First-principles data

Ni3CuZn4 in I4/mmm was studied in r2SCAN meta-GGA, where its total magnetic moment per atom equals 0.00 μB per atom.

Within r2SCAN meta-GGA, Hf₃N₄H₂ in R3̄m is found to have a total magnetic moment per atom of 0.00 μB per atom.

Within r2SCAN meta-GGA, Pd3Se8 in P21 is found to have a total magnetic moment per atom of 0.00 μB per atom.

Sc₄Au₃AgO₈ in Pmma was studied in HSE06 hybrid DFT, where its total magnetic moment per atom equals 0.00 μB per atom.

AlPt₂Sr₂ in C2/c was studied in r2SCAN meta-GGA, where its total magnetic moment per atom equals 0.00 μB per atom.

Within r2SCAN meta-GGA, GaV₃C₂ in P6₃/mmc is found to have a total magnetic moment per atom of 0.00 μB per atom.

Al₂Mg₂₅O₂₈ in C2/m was studied in HSEsol, where its total magnetic moment per atom equals 0.00 μB per atom.

La3YTe6 in R3 was studied in r2SCAN+rVV10, where its total magnetic moment per atom equals 0.00 μB per atom.

MoW₆Ba₂₁O₄₂ in R3̄ was studied in r2SCANh, where its total magnetic moment per atom equals 0.00 μB per atom.

Ca₄₇Ba₂₄Si₃P₄₆ in P31m was studied in LAK, where its total magnetic moment per atom equals 0.00 μB per atom.

Within r2SCAN+rVV10, Hf₂GaGeTe₂ in P6₃/mmc is found to have a total magnetic moment per atom of 0.00 μB per atom.

Within r2SCAN meta-GGA, FeNi₂Te₄ in C2/m (remark: the magnetic order is undecided) is found to have a total magnetic moment per atom of 0.25 μB per atom.

Al₂ZnP₄H₄ in I4̄ was studied in HSEsol, where its total magnetic moment per atom equals 0.00 μB per atom.

Be₂ZnF₆ in C2/c was studied in HSE06 hybrid DFT, where its total magnetic moment per atom equals 0.00 μB per atom.

BeZnHg₂Te₄ in I4̄2m was studied in r2SCAN+rVV10, where its total magnetic moment per atom equals 0.00 μB per atom.

Within DFT (PBEsol), Lu₂O₂Te in P2₁/m is found to have a total magnetic moment per atom of 0.00 μB per atom.

Within r2SCAN meta-GGA, Cu₄RaSe₃ in Cmcm is found to have a total magnetic moment per atom of 0.00 μB per atom.

Cs3Ir2H9 in R-3c was studied in r2SCAN meta-GGA, where its total magnetic moment per atom equals 0.00 μB per atom.

WTi₇CuLu₁₅O₄₀ in P1 was studied in r2SCANh, where its total magnetic moment per atom equals 0.00 μB per atom.

PtNiGe in P4/nmm was studied in r2SCAN meta-GGA, where its total magnetic moment per atom equals 0.00 μB per atom.

Within HSE06 hybrid DFT, Be₂MgF₆ in C2 is found to have a total magnetic moment per atom of 0.00 μB per atom.

Within r2SCAN+rVV10, epsilon-lutetium sulfide is found to have a total magnetic moment per atom of 0.00 μB per atom.

W3MoC4 in P-6m2 was studied in DFT (PBEsol), where its total magnetic moment per atom equals 0.00 μB per atom.

Cr₁₆Nb₇La in P4̄3m was studied in r2SCAN meta-GGA, where its total magnetic moment per atom equals 0.00 μB per atom.